Calculated properties

| Formula | Space group | Case | Method | Remark | E_surf [J/m²] |
|---|---|---|---|---|---|
| Co1 Si1 Sr1 | P4/nmm, tetragonal | (100) surface, 9.7 Å thick | r²SCAN+rVV10 | - | 1.34 |
| Br1 Eu2 P1 | R-3m, rhombohedral | (11-20) surface, 4.2 Å thick | hybrid DFT (HSE06) | doubtful: it includes the strain energy of another functional's geometry | 0.62 |
| As1 F5 O1 Rb2 | I4mm, tetragonal | (100) surface, 5.9 Å thick | PBEsol+D3(BJ) | doubtful: it includes the strain energy of another functional's geometry | 0.30 |
| LaZnAl | Imm2 | (100) surface, 6.9 Å film | WC | doubtful: it includes the strain energy of another functional's geometry | 1.32 |
| Cs3RbK2Sb2 | P3m1 | (11-20) surface, 12.3 Å film | PET-MAD-S 1.6+D3(BJ) (machine-learned potential) | - | 0.31 |
| Y2ScN3 | Immm | (010) surface, 4.8 Å film | DFT (PBEsol) | - | 1.08 |
| Ag1 Cr1 Ti2 | P4/mmm, tetragonal | (110) surface, 6.4 Å thick | DFT (r2SCAN) | - | 2.07 |
| In2 Te1 | Cmcm, orthorhombic | (010) surface, 6.5 Å thick | DFT (PBEsol) | - | 0.34 |
| Al4 Ni5 Sc1 | P4/mmm, tetragonal | (110) surface, 4.1 Å thick | PET-OMat-S (machine-learned potential) | - | 1.45 |
| Co3 Pt1 | I4/mmm, tetragonal | (100) surface, 9.0 Å thick | hybrid DFT (HSE06) | doubtful: it includes the strain energy of another functional's geometry | 1.50 |
| Pb4SnSSe4 | C2/m | (010) surface, 8.5 Å film | DFT (PBEsol) | - | 0.35 |
| Al2 Au3 | Pnma, orthorhombic | (100) surface, 11.9 Å thick | DFT (LDA) | doubtful: it includes the strain energy of another functional's geometry | 1.52 |